Computed values

elementary step cyclo[C(CH3)CH2CH2CH2CH]* → cyclo[C(CH3)CH2CH2CHCH]* + H* on the Ru(0001) surface; r²SCAN+rVV10//rev-vdW-DF2 (remark: the same calculation in rev-vdW-DF2 missed its lab check); activation energy (E_a) relative to the adsorbed reactant state: 0.29 eV; E_TS − E(gas-phase reactant): -1.60 eV
dissociation of adsorbed CH3CC into adsorbed CH2CC and H on Mo(321); r²SCAN+rVV10//rev-vdW-DF2 (remark: the same calculation in rev-vdW-DF2 missed its lab check); activation energy (E_a) relative to the adsorbed reactant state: 0.44 eV